Compound	Symmetry	System	Functional	Remark	Result
In3GaSe4	P3m1, #156	ε_biax = -1% in the (0001) plane	PBE+D3(BJ)	-	volume 27.8 Å^3/atom
MgSiN2	P3m1, #156	-	PET-MAD-S 1.6 (machine-learned potential)	-	volume 10.8 Å^3/atom
Ba6AgIn	P-6m2, #187	-	PBE+U	-	electronic density of states near the Fermi level (within about 0.2 eV) 1.418 states/eV per atom
Li2CdSiS4	I-4, #82	uniaxial [001] strain of -3%, laterally clamped	r2SCAN	-	energy relative to the unstrained structure 3.883 meV/atom; uniaxial normal stress (compression negative) -1.835 GPa
InAlO3	R3c, #161	ε_biax = +2.25% in the (0001) plane	SevenNet-0 (machine-learned potential)	without LO-TO splitting	top zone-centre optical mode 624 cm^-1
TiWAl2	P3m1, #156	-	PET-MAD-S 1.6 (machine-learned potential)	-	volume 16.0 Å^3/atom
MgZn2O3	P63mc, #186	-	PBEsol	-	elastic stiffness constant C33 187.6 GPa; elastic stiffness constant C44 40.03 GPa; Poisson's ratio ν_H in the Hill approximation 0.359; longitudinal sound speed in the polycrystalline material 6.352 km s⁻¹; aggregate shear-wave velocity V_S 2.981 km s⁻¹; Debye temperature (elastic) 438.6 K
Ir2TlPb2	P-3m1, #164	under uniaxial strain of -1.2% in the [0001] direction	PBEsol	-	calculated electronic band gap 0.00 eV